First-principles data

HfSO4, two-dimensional crystal by DFT-PBEsol -> EA 4.96 eV
Ge2ZrTiO6 (P4mm, No. 99) by MACE-MPA-0 (machine-learned potential) -> relative total energy (Pmm2 phase taken as zero) -6.46 meV per atom
W4SeS7 (R3m, No. 160), +1% biaxial strain in the (0001) plane by PBE+D3(BJ) -> average volume per atom 18.0 Å^3/atom
cubic PbTiO3 by DFT-PBE -> bulk modulus K 173 GPa [expt.: PbTiO3 (tetragonal perovskite, P4mm): bulk modulus = 82.4 GPa (powder, 298 K, Birch-Murnaghan fit, K0' fixed at 4, diamond-anvil X-ray diffraction)]